When Zr3MnCs2O8 (R3m, no. 160) is calculated with r2SCAN+U, the separation of the two highest valence bands in the VBM spin channel is 0.05 eV. When Zr3MnRb2S8 (R3m, no. 160) is calculated with r2SCAN+rVV10, the separation of the two highest valence bands in the VBM spin channel is 0.18 eV. We ran r2SCAN+rVV10 on TcRb2Cl6 (I4/mmm, no. 139) and found that its separation of the two highest valence bands in the VBM spin channel is 0.14 eV. We ran r2SCAN+rVV10 on YbAgCs2Cl6 (Fm-3m, no. 225) and found that its separation of the two highest valence bands in the VBM spin channel is 0.00 eV. We ran r2SCAN+U on weberite-type CrMgAg2F7 and found that its separation of the two highest valence bands in the VBM spin channel is 0.00 eV. We ran DFT (r2SCAN) on Rb2AcPuO6 (Fm-3m) and found that its separation of the two highest valence bands in the VBM spin channel is 0.00 eV. We ran DFT (r2SCAN) on Ba2Pb2Cu2TaO8Cl (P4/mmm) and found that its separation of the two highest valence bands in the VBM spin channel is 0.00 eV. When VScRbCl6 (P-31c, no. 163) is calculated with r2SCAN+U+rVV10, the separation of the two highest valence bands in the VBM spin channel is 0.00 eV and the depth of the opposite-spin valence-band top below the VBM is 2.40 eV.